Calculated properties

Zn2Ga3AlIn2 (space group C2/m) by MACE-MPA-0 (machine-learned potential) (remark: doubtful: the cell and its end members may not have kept one structure) => ΔE_mix vs. Immm Zn₂Ga₃Al₃ and Immm Zn₂Ga₃In₃ 35.59 meV/atom